First-principles data

- amorphous In-Ga-O with In:Ga = 2:1, O atom (neighbours Ga at 2.00 Å (which has 5 O), In at 2.03 Å (5 O), In at 2.22 Å (6 O); 2.71 Å from the defect) at an O vacancy (charge 0; the missing O was bonded to 2 In and 1 Ga; nearest metals In at 1.7 Å, Ga at 1.9 Å, In at 2.4 Å, In at 3.4 Å and In at 3.4 Å), 1 eV broadening, energies calibrated against the measured ZnO peak: r2SCAN with half a core hole (remark: such values missed their lab check; a learned potential made the glass; it may ionize in a larger cell) oxygen K-edge XAS onset (0.25 Mb cross-section threshold) 530.72 eV, center of mass of the O K-edge XAS spectrum between 528 and 548 eV 538.26 eV, location of the 1st of 3 maxima in the O K-edge absorption cross-section 533.1 eV, absorption peak position E_peak at the O K edge (peak 2 of 3) 538.3 eV, oxygen K-edge NEXAFS peak position (3rd peak out of 3) 544.7 eV
- 2H-molybdenum(IV) sulfide, H–Se complex (Hᵢ–Se_{S}), 2H polytype, at the measured lattice, charge 0, C1 symmetry, local vibrational mode: the highest of 3, mainly a stretch of S-H: r²SCAN (remark: the harmonic and anharmonic values are both rough; the neighbours' giving way would lower it by roughly 3%) 1D anharmonic fundamental frequency along this mode 1825 1/cm, anharmonic wavenumber of the first overtone 3351 1/cm, anharmonic fundamental wavenumber with deuterium substituted for hydrogen 1362 1/cm, ν(H)/ν(D) (anharmonic) 1.340, anharmonic frequency shift relative to the harmonic value -12.2 %
- N-covered Ru(101̄0) at a coverage of 1.1 N atoms/nm², starting from the clean surface, lateral cell area of 0.92 nm²: r2SCAN+rVV10 (remark: r2SCAN+rVV10's magnetism here may be an artefact) number of broken back bonds per cell 0
- H interstitial (H_i) near the interface, o-Hf₀.₅Zr₀.₅O₂(100) on a-Al₂O₃, orthorhombic Hf₀.₅Zr₀.₅O₂, 6.5 Å from interface 1, O CN = 1 at q = +1, Hf CN = 1 and Zr CN = 1 at q = -1: TASK (remark: one site in one model; a metastable level in HSE06; the H stays a proton, with its electrons on the stack's own atoms; its depth differs with its charge; the same calculation in HSE06 missed its lab check) thermodynamic transition level (+1/0) with respect to the valence band maximum of orthorhombic Hf₀.₅Zr₀.₅O₂ 5.03 eV, thermodynamic transition level (0/-1) with respect to the valence band maximum of orthorhombic Hf₀.₅Zr₀.₅O₂ 2.03 eV
- 3C-SiC in F-43m, N on C's site next to a vacancy of Si, in its lowest form at each charge: HSE06 (remark: the spin is unsure; a charge isn't stable at this strain; not checked against measurements) formation energy relative to the unstrained crystal at +2% biaxial strain in the (001) plane, most stable orientation, defect charge +1, Fermi energy at the valence band edge 46 meV
- amorphous In-Zn-O with In:Zn = 2:1, hydroxyl's H at interstitial H (charge +1): HSE06 on r2SCAN geometries (remark: such values missed their lab check, which had only other elements; a learned potential made the glass; some sites aren't minima in HSE06; some sites include a lasting rearrangement of the glass) mean magnitude of the ²H quadrupolar coupling constant C_Q over 32 sites 0.235 MHz, magnitude of the ²H NQCC C_Q, lowest of 32 sites 0.143 MHz, ²H quadrupole coupling e²qQ/h (C_Q), largest magnitude among 32 sites 0.305 MHz, spread (1 s.d.) in the absolute value of the nuclear quadrupole coupling constant C_Q of ²H among 32 sites 0.041 MHz, size of the quadrupole coupling C_Q of ²H, mean over the 5 sites where its O is bonded to 2 In 0.212 MHz, unsigned quadrupolar coupling C_Q of the ²H nucleus, average of the 10 sites where its oxygen atom has bonds to 2 In and 1 Zn 0.227 MHz
- interstitial H in amorphous Sn-Zn oxide (Sn:Zn = 1:1), 155-atom sample no. 5: DD-PBE0 (remark: a learned potential made the glass; not checked against measurements) Ec − E(+1/-1) between the ground-state sites of the two charge states (q = -1: hydride only) -0.61 eV, +1/-1 transition level depth below the conduction band edge, from the global-minimum site of each charge state -0.32 eV
- Ni3Si in Pm-3m, Au on Si's site: PBEsol on r2SCAN geometries (remark: not checked against measurements) solution energy of Au relative to bulk Au and bulk Si 3.29 eV
- ScAl in Pm-3m, interstitial He, most stable site, He next to 2 Sc, He taken from He gas: RPBE on rescaled r2SCAN geometries (remark: not checked against measurements) energy of solution ΔE_sol (ZPE not included) 2.99 eV, heat of solution with the ZPE correction calculated in r2SCAN 3.09 eV
- bare rutile SnO2(110), ordered monolayer of the sulfonic acid C12H26O3S (R-SO3H → RSO3* + H*, R = dodecyl, H* on a surface anion): BEEF-vdW on rev-vdW-DF2 geometries (remark: not checked against measurements; sensitive to the slab's thickness; a small difference, which magnifies errors; at one density or more, not every molecule is bonded to the surface) differential reaction energy per molecule from 3.11 to 4.66 molecules/nm² (negative = favorable) -1.1 eV
- an extra N atom in amorphous Ta75Si25, in one cell, at the highest saddle of the easiest endless path, with nearby atoms Si 1.82, Ta 2.12, Ta 2.14, Ta 2.36, Ta 2.44, Ta 2.65 Å away, without zero-point energy: PBEsol on rescaled r2SCAN geometries (remark: not checked against measurements; the glass itself settled at a site, which makes this unsure; a most stable site has a host atom moved to another place, and a lower one may have been missed; for H in metallic glasses such barriers are mostly above the measured ones; a learned potential made the glass) activation energy of the diffusion coefficient 2.67 eV
- uncoated rutile-phase TiO₂(110), ordered monolayer of the phosphonic acid C10H6F17O3P (R-PO(OH)2 → RPO3H* + H*, R = 1H,1H,2H,2H-perfluorodecyl, H* on a surface anion), molecular coverage 3.49 nm⁻², 2 per periodic cell: rev-vdW-DF2 (remark: sensitive to the slab's thickness) number of gauche defects in the chains 0 per cell, mean molecule–substrate bond count 1.5 per molecule, mean O_ads–Ti_surf bond length 2.02 angstrom
- Si(110):H (1 H per top Si) + 3.2 HCl/nm², recoil ejection of Cl from the surface, 1.25 nm² slab at 0 K, outermost Cl with 1 bond to substrate Si, launched at 5.304 eV along the outward normal, single run: r2SCAN molecular dynamics polar emission angle of Cl₂(SiH) on clearing the surface 19 degrees, in-plane centre-of-mass kinetic energy of the Cl₂(SiH) group as it comes free 0.01 eV, rovibrational kinetic energy of Cl₂(SiH) as it clears the surface 1.00 eV, E_kin of the slab at the instant the ejected Cl₂(SiH) clears the surface 0.54 eV, maximum slab-atom displacement d_max as the Cl₂(SiH) clears the surface 1.74 angstrom
- CF₂ adsorbed on GaN(101̄0) carrying a single OH on every top-layer Ga and a single H on every top-layer N, adsorbed as the whole molecule, 1.01 per square nanometre: r2SCAN+rVV10 (remark: at best metastable, as a reacted form is lower in r2SCAN+rVV10; a bond of the surface opens) shortest adsorbate–surface C–Ga distance 1.96 angstrom, shortest adsorbate–surface C–N distance 1.42 angstrom, largest adsorption-induced change in C-F bond length 0.095 angstrom
- amorphous Ga-Zn-O with Ga:Zn = 1:1, O atom (bonded to 2 Ga and 2 Zn; 2.51 Å from the defect) at interstitial H (charge -1; as H on metal; nearest metals Ga at 1.6 Å, Zn at 2.2 Å, Ga at 2.5 Å, Zn at 2.9 Å and Zn at 3.0 Å): HSE06 on r2SCAN geometries (remark: such values missed their lab check; a learned potential made the glass; usually not the lowest form at this charge) ¹⁷O NMR quadrupolar coupling parameter C_Q -2.62 MHz
- Hf–O bond cleavage in Hf(OH)₃-OHf(OH)₃ (a cluster model of HfO₂) by F⁻ in aqueous solution, explicit solvation by 6 further H2O, 1 mol dm⁻³ etchant, mechanism in which the metal first coordinates the new ligand: ωB97M-V/SMD//B3LYP-D4 (remark: this method missed its lab check; the metal has fewer neighbors than in many solids, so may react far more easily than its film; the metal may hold too few waters; ωB97M-V's barriers on metals are below measured ones; forms with a further bridge, which can be much lower, were left out) Gibbs free energy of activation ΔG‡ at 25 °C for the greatest climb from the reactants or any previously reached minimum 47.5 kJ/mol, log10(k_Eyring/s⁻¹) per bond at 25 °C with 1 mol/L etchant 4.5
- gaseous AlF3(py), name: trifluoro(pyridine)aluminium: G0W0@ωB97X-D3(BJ)//ωB97X-D3(BJ) (remark: not checked against measurements) electron binding energy of occupied level 8, numbered downward from the highest with degenerate levels taken together 14.5 eV, electron binding energy of occupied level 9, numbered downward from the highest with degenerate levels taken together 15.2 eV, electron binding energy of occupied level 10, numbered downward from the highest with degenerate levels taken together 15.4 eV, electron binding energy of occupied level 11, numbered downward from the highest with degenerate levels taken together 16.0 eV, electron binding energy of occupied level 12, numbered downward from the highest with degenerate levels taken together 16.4 eV, electron binding energy of occupied level 13, numbered downward from the highest with degenerate levels taken together 16.7 eV
- Al₆Re intermetallic in Cmcm, orthorhombic, Re self-interstitial (Reᵢ): r²SCAN (remark: this method missed its lab check on diffusion in compounds; a lower path may exist) migration barrier along the a axis 1.21 eV, diffusion activation energy Q along the a axis, defect formation plus migration, stoichiometric composition at 300 °C 3.97 eV, migration barrier along b 1.42 eV, total diffusion barrier along the b axis including defect formation, at stoichiometry and 300 °C 4.19 eV, Em along c 1.63 eV, activation energy for diffusion along c (formation + migration), stoichiometric crystal at 300 °C 4.39 eV
- VN in P-6m2, Os migration by the vacancy mechanism, on N's site, paired with a vacancy of N: optB86b-vdW on r2SCAN geometries (remark: not checked against measurements; activation energies built on it missed their lab check) barrier to migration parallel to the (001) plane 3.80 eV, Em (3D), upper bound 3.92 eV, highest saddle-point energy for solute jumps, relative to the most stable solute–vacancy pair 3.80 eV
- Zn₂SnO₄ (P₄₁₂₂) with F at 3.1×10²¹ cm⁻³ on 6.25% of O sites, q = 0 dopants repeated periodically, site bonded to 3 Zn and 1 Sn, r2SCAN lattice constants of the undoped host, site point group 1, spin-orbit omitted: HSE06 on r2SCAN geometries (remark: this method missed its lab check; another form is close in energy, and other methods may prefer it) computed doping-induced band gap change between the host-like band edges -0.457 eV
- an extra Ti atom in hydrogenated amorphous silicon nitride (SiN:H) with 20% H, charge +3, Fermi level at mid-gap, mean over cells' lowest sites: HSE06 on r2SCAN geometries (remark: not checked against measurements; the glass is a bond-switching model) solution energy relative to a free Ti atom -2.50 eV
- NaCl-type ZnO with 4.17% Na and 4.17% Y substitution on the cation sublattice, zero pressure, one Zn₄₄Na₂Y₂O₄₈ SQS: r²SCAN (remark: not checked against measurements) a-axis lattice parameter 4.306 angstrom
- GaP (F-43m) with Be on 1.56% of the Ga sites (3.9×10²⁰ cm⁻³), periodic array of neutral dopants, at the undoped r2SCAN lattice, no spin-orbit coupling: LAK on r2SCAN geometries (remark: not checked against measurements) energy of the L-point electron valley measured from the conduction-band edge, without doping 0.229 eV, doping-induced change in the conduction valley offset EL − Ec -0.004 eV, Ec(Γ) − E_CBM in the undoped host 0.660 eV, change from undoped to doped in the band-edge-referenced energy of the conduction valley at k = 0 -0.006 eV
- Si–Si bond rupture in aqueous medium with HF₂⁻ as the etching species (silicon represented by the cluster Si(SiH₃)(OH)₂–SiH₃), microsolvated by 4 extra waters, 1 mol/L etchant, associative route: ωB97M-V/C-PCM//B3LYP-D4 (remark: this method missed its lab check) INT3 free energy at 25 °C referenced to infinitely separated reactants (after bond scission, with a new group on the reaction center) 24.7 kJ/mol, Gibbs free energy change from the separated reactants to the product complex at 25 °C -108.3 kJ/mol
- bare tetragonal SrTiO3(001), SrO-ended, ordered monolayer of the alcohol C12H26O (R-OH → RO* + H*, R = dodecyl, H* on a surface anion): optB88-vdW on rev-vdW-DF2 geometries (remark: this kind of calculation missed its lab check) packing density with the lower energy per molecule (3.3 vs. 4.95) 3.30 molecules/nm²
- isolated Si adatom on single-layer WSe₂: transition-state theory on r2SCAN+rVV10 (remark: this method missed its lab check on barriers; assumes that the spin changes freely along the path) rate constant k_hop(25 °C) per path, easiest direction 310000 s⁻¹, rate constant k_hop(100 °C) per path, easiest direction 6.1e+06 s⁻¹, rate constant k_hop(250 °C) per path, easiest direction 1.8e+08 s⁻¹, rate constant k_hop(400 °C) per path, easiest direction 1.2e+09 s⁻¹
- amorphous In-Ga-Zn oxide (In:Ga:Zn = 5:1:3), O atom (bonded to 3 In; 3.62 Å from the defect) at an O vacancy (charge +2; the missing O was bonded to 2 In and 2 Zn; nearest metals In at 2.1 Å, Zn at 2.2 Å, In at 2.6 Å, Zn at 2.8 Å and In at 3.4 Å): LAK on r2SCAN geometries (remark: such values missed their lab check; a learned potential made the glass) ¹⁷O NMR quadrupolar coupling parameter C_Q 5.22 MHz
- α-cristobalite SiO₂(101) with 4.9 Q³ silanols/nm², O atom (in CH3AlClO3; bonded to 2 O) of the adsorbed product of the step O-AlMeCl* + O3 → O-AlCl(CH2-OOOH)* (earlier: AlMe2Cl monomer binds at O-H and loses Me as CH4), at a coverage of 0.61/nm²: HSE06 ΔSCF on r2SCAN+rVV10 geometries (remark: not checked against measurements; the product may have lower forms; less sure, as electrons probably drifted into a level that the hole pulls down) core-level O 1s binding-energy shift relative to O bonded to 2 O in gaseous O₃ -6.24 eV
- dissociation of SiH₃N(CH₃)₂* into N(CH₃)₂* and SiH₃* on the Si-terminated CoSi₂(111) slab precovered by CO at 3.6 per nm², simulation cell of 1.12 nm² in the surface plane: optB88-vdW//rev-vdW-DF2 (remark: the same calculation in rev-vdW-DF2 missed its lab check on clean surfaces' barriers; a lower path may have been missed) activation energy from the adsorbed reactant 0.76 eV
- gaseous YCl3(CO), name: carbonyltrichloroyttrium: binary-encounter-Bethe (BEB) theory on G0W0 levels//ωB97X-D3(BJ) (remark: not checked against measurements) total electron ionization cross section at 100 eV 16.7 Å², total electron ionization cross section at 200 eV 13.0 Å², total electron ionization cross section at 500 eV 7.57 Å², total electron ionization cross section at 1000 eV 4.57 Å²
- non-crystalline In–Ga–Zn oxide with [In]:[Ga]:[Zn] = 3:1:1, Ga atom (bonded to 5 O; to 4 O without the defect; 3.36 Å from the defect) at interstitial H (charge +1; as a hydroxyl; nearest metals Zn at 2.3 Å, In at 2.6 Å, In at 2.6 Å, In at 2.6 Å and In at 3.0 Å): r²SCAN (remark: such values missed their lab check; a learned potential made the glass; the structure isn't a minimum in HSE06; includes a lasting rearrangement of the glass) ⁷¹Ga quadrupolar coupling constant C_Q 19.6 MHz, η (EFG) 0.14
- RuAl (ruthenium monoaluminide) in Pm3̄m, cubic, interstitial I (Iᵢ), minimum-energy configuration, I_Al plus kicked-out Al, I coordination 8 Ru + 5 Al, off-lattice host Al: r²SCAN nearest I–Ru separation 2.53 angstrom, nearest I–Al separation 3.05 angstrom, off-center displacement of I from the vacancy at the nearest ideal Al site 0.07 angstrom